HSE06 hybrid DFT run on HgZn2S2Se(11-20) (space group #160), 5.9 Å thin film finished: ionization potential (IP) = 6.40 eV
HISS run on V2ZrCrN4 (space group Pmmm) finished: volume = 10.0 Å³/atom
PET-MAD-S 1.6 (machine-learned potential) run on InGa3TeSe3 (space group P1), neutral Ga vacancy (site 1 of 6), 32-atom cell, from the pure elements (remark: doubtful: it includes the strain energy of another functional's geometry) finished: defect formation enthalpy ΔHf = 2.07 eV
r2SCAN meta-GGA run on Rh2AgZn3 (space group P4/mmm), neutral Ag-on-Zn antisite (next to 4 Ag, 4 Rh and 6 Zn), 24-atom cell finished: electronic density of states near the Fermi level (within about 0.4 eV) = 0.343 states/eV per atom
DFT (PBEsol) run on TiVWCo9 (space group #160) finished: ΔEf = -0.22 eV per atom
DFT (PBEsol) run on SnSiO4 (space group I41md) finished: volume = 10.0 Å³/atom
r2SCAN+D3(BJ) run on In2Ga4Te3S3 (space group #8), ultrathin sheet, 1-layer-thick film finished: ΔEf = -0.49 eV per atom
PET-MAD-S 1.6 (machine-learned potential) run on Hf2TiPt9 (space group P4/mmm), neutral Ti-on-Hf antisite, 24-atom cell, from the pure elements finished: defect formation enthalpy ΔHf = 1.00 eV
r2SCAN meta-GGA run on Hg3ZnS2Se2 (space group #35), neutral V_Zn, vs. pure elements, 32 atoms/cell finished: defect formation enthalpy ΔHf = 3.46 eV
AM05 run on RaHfS3 (space group Amm2), neutral F interstitial, 30-atom cell, from the pure elements (remark: doubtful: it includes the strain energy of another functional's geometry) finished: defect formation enthalpy ΔHf = -1.90 eV
PET-OMat-S (machine-learned potential) run on LaAu2ZnGa (space group #119) (remark: doubtful: it relaxed to a cell whose proportions differ from the given one's by over 8%) finished: volume = 21.5 Å³/atom
r2SCAN meta-GGA run on Mg2OS (space group #122) finished: volume = 16.3 Å³/atom
r2SCAN meta-GGA run on Zr2CoS4(010) (space group #8), 5.4 Å thin film (remark: doubtful) finished: electron affinity χ = 4.46 eV
WC run on Ni2MnGa(100) (space group #139), 3.7 Å thin film (remark: doubtful: it includes the strain energy of another functional's geometry) finished: surface energy γ = 2.24 J/m²
DFT-LDA run on Y2Ir3PtSi4 (space group #21), Sn_Si (site 3 of 3), 1 out of 12 finished: electronic density of states near the Fermi level (within about 0.4 eV) = 0.472 states/eV per atom
r2SCAN+rVV10 run on Ti4Co7Ge6 (space group Im-3m), W substituting for Ge, 1 in 12 finished: energy of substitution = 1.62 eV
DFT (PBEsol) run on W2Mo2Co(010) (space group #8), 7.8 Å thin film finished: surface energy γ = 3.37 J/m²
HSE06 hybrid DFT run on ordered Al0.125Ga0.875B2 (space group #191) (remark: doubtful: it includes the strain energy of another functional's geometry) finished: enthalpy of mixing ΔH_mix from the P6/mmm end members AlB2 and GaB2 = 5.493 meV per atom
DFT (PBEsol) run on ZrRhAl2 (space group #123), Ga_Al, 1 out of 16 finished: energy of substitution = 0.25 eV
r2SCAN meta-GGA run on Y2SnC (space group #166) finished: volume = 22.5 Å³/atom
MVS run on HfAuN (space group Pmmn) finished: electronic density of states near the Fermi level (within about 0.2 eV) = 0.150 states/eV per atom
r2SCAN meta-GGA run on ordered Hf0.5Ti0.5C(100) (space group #59), 9.5 Å thin film finished: surface energy γ = 3.75 J/m²
HSEsol run on C40 TaSi2 (space group P6422), (11-20) surface, 7.9 Å film finished: electronic density of states near the Fermi level (within about 0.2 eV) = 0.344 states/eV per atom
r2SCAN meta-GGA run on VMnFeGa (space group F-43m), (110) surface, 4.0 Å film (remark: doubtful) finished: electronic density of states near the Fermi level (within about 0.2 eV) = 0.655 states/eV per atom, spin polarization P close to the Fermi level = -6.94 %, highest spin moment of any atom = 3.720 μB
N12 run on CaAuBi2 (space group #139) (remark: doubtful: it includes the strain energy of another functional's geometry) finished: ΔEf = -0.46 eV per atom
HSE06 hybrid DFT run on Mg14AgIn (space group #123), neutral V_Mg (site 5 of 5), supercell size: 32 atoms finished: electronic density of states near the Fermi level (within about 0.4 eV) = 0.388 states/eV per atom
HSEsol run on Nb4Mo, (110) thin film, parent-cubic {310} orientation, thickness of about 10 Å, with replacement of the outermost niobium by tantalum finished: vacuum work function = 3.90 eV
PET-OMAD-S (machine-learned potential) run on ordered YSn1.5Si0.5 (space group #20) finished: volume = 25.3 Å³/atom
revPBE0 run on 6H-zinc sulfide (space group #186), Ti_Zn (site 1 of 3), 1 out of 18 (remark: doubtful) finished: calculated largest eigenvalue gap in the neighborhood of the Fermi level = 2.445 eV; vs measured: undoped ZnS (6H, P63mc): band gap 3.84 eV
vdW-DF2 run on Ru2NiCu5(11-20) (space group #156), 6.4 Å thin film finished: vacuum work function = 4.65 eV
DFT (PBEsol) run on CaNiGa2 (space group Cmcm), (110) surface, 3.7 Å film finished: vacuum work function = 3.31 eV
r2SCAN meta-GGA run on Ir6CoGa5 (space group Immm) finished: electronic density of states near the Fermi level (within about 0.4 eV) = 0.206 states/eV per atom, spin polarization P close to the Fermi level = 0.87 %, highest spin moment of any atom = 2.029 μB